{"compound": "C", "space_group": "Fd-3m", "system": "In on C's site, charge +1, spin 1, about C3v symmetry, nucleus: C with 4 C at 1.52 to 1.55 Å, 2.28 Å from the atom with the most spin, mean of 6 alike", "method": "PBEsol on HSE06 geometries", "isotropic ¹³C hyperfine coupling a [MHz]": 8.96, "axial ¹³C hyperfine coupling b (A∥ = a + 2b) [MHz]": 2.53, "net spin on the atom (in its Voronoi cell) [electrons]": 0.037}
{"compound": "4H-SiC", "space_group": "P6_3mc", "system": "substitutional Ca impurity at the Si site (Ca(Si)), 4H polytype, charge +1, spin 3/2, on the quasi-cubic site of Si, about Cs symmetry, nucleus: C with 3 Si at 1.83 to 1.85 Å and 1 Ca at 2.24 Å, 3.65 Å from the atom with the most spin, mean of 2 alike", "method": "PBEsol on HSE06 geometries", "remark": "a state with opposed spins is lower; the ground state is unsure", "isotropic ¹³C hyperfine coupling a [MHz]": 9.05, "axial ¹³C hyperfine coupling b (A∥ = a + 2b) [MHz]": 11.9, "net spin on the atom (in its Voronoi cell) [electrons]": 0.375}